Computed values

* Na2YCl5 [Cmcm]: r2SCAN+rVV10 formation energy -2.37 eV atom⁻¹
* C10H16Cl2N4O3 [P-1]: r2SCAN+rVV10 formation energy -0.28 eV atom⁻¹
* Sr3Ca2Ag [P-1, #2]: r2SCAN formation energy -0.07 eV atom⁻¹
* TiMoGe4 [C2/m]: r2SCAN formation energy -0.18 eV atom⁻¹